Calculated properties

DFT-PBEsol run on alpha-cristobalite SiO2 (101) surface carrying 4.9 × 10¹⁴ single silanols/cm², band of the antisymmetric Al-O stretch of OH bonded to Al (mixed with the bend of OH bonded to Si; one mode per cell) at the reacting site before the step Al-O-H* + Hf(NMe2)4 → Al-O-Hf(NMe2)3* + HNMe2 (earlier: AlMe3 monomer binds at O-H and loses Me as CH4, then H2O replaces the grafted group's Me with OH, releasing CH4 (twice)), computational cell 1.6 nm² in area (remark: not checked against measurements; rough, from few k-points) finished: total in-plane IR intensity per cell (both components added) = 110 km/mol